When the symmetric Σ17 (530)[001] tilt boundary in bcc Mo with Zn atoms at the interface (replacing Mo, 3.46 solute atoms per nm²) is calculated with DFT (r2SCAN), the shortest Zn–Mo interatomic distance is 2.49 Å, the QTAIM (Bader) atomic charge of the Zn solute is -0.38 e and the GB expansion along the plane normal, referenced to the clean GB is -0.10 Å.